Computed values

PBEsol+DMFT run on gamma-TiAl, substitutional iron on the aluminum site, 25% Fe finished: max. long-lived d moment (PM state) = 1.237 μB, largest unscreened (instantaneous) d-shell local moment = 2.124 μB
PBEsol+DMFT run on Ni3Sn-type Ti₃In finished: max. long-lived d moment (PM state) = 0.218 μB, largest unscreened (instantaneous) d-shell local moment = 1.687 μB
PBEsol+DMFT run on Ti4SiN2 (Cmcm), C substituting for N, 1 in 12 finished: max. long-lived d moment (PM state) = 0.119 μB, largest unscreened (instantaneous) d-shell local moment = 1.559 μB
PBEsol+DMFT run on MnFeAl₂ (Fm-3m), neutral aluminum monovacancy, 32-atom cell finished: max. long-lived d moment (PM state) = 2.966 μB, largest unscreened (instantaneous) d-shell local moment = 3.250 μB
PBEsol+DMFT run on Hf₆Fe₅Ni (C2/m) finished: max. long-lived d moment (PM state) = 0.273 μB, largest unscreened (instantaneous) d-shell local moment = 1.672 μB
PBEsol+DMFT run on Ca₂Pt₃Cu (R-3m), substitutional cobalt on the copper site, 1 in 4 finished: max. long-lived d moment (PM state) = 1.149 μB, largest unscreened (instantaneous) d-shell local moment = 1.698 μB
PBEsol+DMFT run on TaNiSi (R-3m) finished: max. long-lived d moment (PM state) = 0.012 μB, largest unscreened (instantaneous) d-shell local moment = 1.024 μB, quasiparticle mass enhancement = 1.043
PBEsol+DMFT run on LaScNiS3 (P21/m), Se substituting for S (4-fold site), 1 in 12 finished: max. long-lived d moment (PM state) = 0.147 μB, largest unscreened (instantaneous) d-shell local moment = 0.983 μB
PBEsol+DMFT run on TiNbO4 (Cm), N substituting for O (site 7 of 9), 8.33% N finished: max. long-lived d moment (PM state) = 0.374 μB, largest unscreened (instantaneous) d-shell local moment = 1.449 μB
PBEsol+DMFT run on MnZn₂WO₆ (R3), substitutional silver on the manganese site, 1 in 4 (remark: not the ground state) finished: max. long-lived d moment (PM state) = 4.762 μB, largest unscreened (instantaneous) d-shell local moment = 4.787 μB
PBEsol+DMFT run on Fe₄ZnGa (C2/m) finished: max. long-lived d moment (PM state) = 1.890 μB, largest unscreened (instantaneous) d-shell local moment = 2.369 μB
PBEsol+DMFT run on MoB (Pnma) finished: max. long-lived d moment (PM state) = 0.104 μB, largest unscreened (instantaneous) d-shell local moment = 1.724 μB, quasiparticle mass enhancement = 1.096